crystal	symmetry	case	measured	theory	remark	result
Sr2CuPd	Cm	-	-	DFT (r2SCAN)	doubtful: it includes the strain energy of another functional's geometry	mixing enthalpy with respect to R-3m SrCu and R-3m SrPd -63.84 meV/atom
Li2NiO6I	R3	Co_Ni defect, 1 in 4	-	r2SCAN+rVV10	doubtful: it includes the strain energy of another functional's geometry	energy of substitution -1.03 eV
TaRh2Al	P4/mmm	(110) slab, 6.1 Å film	-	hybrid DFT (HSE06)	-	calculated VBM–CBM gap 0.00 eV
Sr5MgIn4	-	(110)-oriented film, about 9 Å thick	-	DFT (PBEsol)	-	near-Fermi-level density of states (DOS, window half-width ≈ 0.2 eV) 0.894 states/eV per atom
YSc4GaN6	P2/m	O_N defect (site 4 of 4), 1 in 12	-	revTPSS	doubtful: it includes the strain energy of another functional's geometry	energy of substitution -2.81 eV
Co6Pd	I4/mmm	(100) surface, 5.1 Å film	-	DFT (r2SCAN)	doubtful: the cells may differ in a second way, such as a distortion that only some of them made, so their differences needn't come from the stated change	average nearest-neighbour interatomic distance 2.348 Å; geometric slab thickness excluding atomic radii 5.050 Å; shortest interatomic distance 2.279 Å
ordered In0.5Al0.5O	R-3m	neutral V_Al defect, 28-atom cell, from the pure elements	-	DFT (PBEsol)	-	E_f 10.51 eV
Mn2CoAl	F-43m	-	-	PBEsol+SOC	doubtful: the moment doesn't fit the electron count, so bands are partly filled on this k-mesh	max. atomic spin moment ms 3.049 μB; highest atom-resolved orbital moment mL in absolute value 0.059 μB
ordered SnS1.5Se0.5	C2/m	-	-	DFT (LDA)	-	calculated direct band gap 0.985 eV
Sr2MgSb2	Cmc21	-	-	hybrid DFT (HSE06)	-	enthalpy of formation -1.07 eV atom⁻¹
BaMg7Al5	Cm	neutral V_Al defect (next to 3 Al and 7 Mg), 26-atom cell, from the pure elements	-	PET-OMAD-S (machine-learned potential)	-	E_f 0.76 eV
CoAl6Si2	P-62m	Ge_Si defect, 25% Ge	-	MN12-SX	-	near-Fermi-level density of states (DOS, window half-width ≈ 0.4 eV) 0.181 states/eV per atom
Ta	P6_3/mmc	(0001) slab, 5.0 Å film	Ta (bcc, Im-3m): work function = 4.1 eV (average apparent electron work function)	MS0	-	vacuum work function 3.38 eV
L21 MgNi2Sb	-	Pb_Sb defect, 1 in 8	-	LAK	doubtful: it includes the strain energy of another functional's geometry	energy of substitution 1.14 eV
ScRhCuSi2	I-4m2	(100) slab, 5.7 Å film	-	hybrid DFT (HSE06)	-	near-Fermi-level density of states (DOS, window half-width ≈ 0.2 eV) 0.609 states/eV per atom
BaMg8Al4	I4/mmm	Au_Mg defect (10-fold site), 1 in 32	-	SevenNet-0 (machine-learned potential)	-	energy of substitution -1.26 eV
Pb4SnSSe4	I4/m	-	-	DFT (LDA)	doubtful: the gap is so narrow that the bands may be crossed or inverted	calculated direct band gap 0.033 eV
Hf2Zr2S7Se	P3m1	P substituting for S (site 1 of 7), 1 in 28	-	r2SCAN+D3(BJ)-ATM	doubtful	total magnetization of the cell 0.999 μB
Fe3PdNi4	Pmma	Ru_Fe defect (site 3 of 3), 1 in 12	-	r2SCAN+rVV10	doubtful: it includes the strain energy of another functional's geometry	energy of substitution 0.68 eV
C49 TiSi2	Cmcm	(110) slab, 17.0 Å film	-	hybrid DFT (HSE06)	-	near-Fermi-level density of states (DOS, window half-width ≈ 0.2 eV) 0.219 states/eV per atom
HfTaC2	P4/nmm	(101) slab, 9.0 Å film	-	optB88-vdW	-	vacuum work function 4.52 eV
Hf3PtS8	-	neutral V_S defect (site 4 of 4) in a sheet, 36-atom cell, from the pure elements	-	DFT (LDA)	doubtful: it includes the strain energy of another functional's geometry	E_f 2.31 eV
ordered Bi2S0.5Te2.5	P1	-	-	rVV10	-	a-axis lattice constant 4.421 Å; unit-cell edge length b 7.644 Å; unit-cell parameter c 10.62 Å
CuAl4	R-3m	-	-	DFT (r2SCAN)	-	a-axis lattice constant 2.786 Å; unit-cell parameter c 33.30 Å; mass per unit volume 3.818 g/cc; average nearest-neighbour interatomic distance 2.667 Å; shortest interatomic distance 2.589 Å
ZrI2	-	sheet	-	DFT (PBEsol)	-	calculated widest DOS gap near the Fermi level EF 0.427 eV; calculated highest occupied to lowest unoccupied eigenvalue gap 0.427 eV
Ti2RhSi2	P4/mbm	neutral Si_Rh defect, 30-atom cell	-	DFT (LDA)	-	near-Fermi-level density of states (DOS, window half-width ≈ 0.4 eV) 0.678 states/eV per atom
AgFeRh4Ga2	P4/mmm	-	-	DFT (PBEsol)	-	calculated VBM–CBM gap 0.00 eV
Ti3Pt2NiSi3	Imm2	neutral Pt vacancy, 36-atom cell	-	DFT (r2SCAN)	-	mean radial shift ⟨Δr⟩ of the defect's first neighbours (negative if inward) -0.136 Å; largest host-atom relaxation distance 0.329 Å
Zr2NiAsP	P63/mmc	(11-20) surface, 5.7 Å film	-	hybrid DFT (HSE06)	doubtful: it includes the strain energy of another functional's geometry	surface energy γ 1.90 J/m2
GaAl2P2Sb	Imm2	neutral V_Al defect (next to 4 P), 30-atom cell, from the pure elements	-	DFT (r2SCAN)	-	E_f 4.60 eV
Hf2Zr3N4	P-3m1	neutral V_Zr defect (3-fold site), 36-atom cell, from the pure elements	-	hybrid DFT (HSE06)	doubtful: it includes the strain energy of another functional's geometry	E_f 3.77 eV
Zr2MoGe2	P4/mbm	(100) slab, 10.2 Å film	-	HISS+SOC	-	vacuum work function 3.97 eV